We ran rev-vdW-DF2 on rock-salt CaS (space group Fm-3m) and found that its formation enthalpy is -2.31 eV/atom. Experiment gives it a formation enthalpy of -2.5 eV/atom (cubic).

When U5Si3C (space group P63/mcm) is calculated with r²SCAN, the total magnetic moment per atom is 0.15 Bohr magnetons per atom.